Crystal & Functional & Result \\
\hline
zinc fluoride (101)/barium metasilicate (001) & r2SCAN+rVV10 with HSE06 band edges & valence band step from the substrate to the film -0.896 eV; conduction band step from the substrate to the film -1.20 eV \\
P4/nmm NdSF(001) on P63/mmc MoSe2(0001) & r2SCAN+rVV10 & W$_{sep}$ 0.303 J/m2; shortest interfacial contact distance 3.57 Å; interface dipole Δ 0.0392 eV \\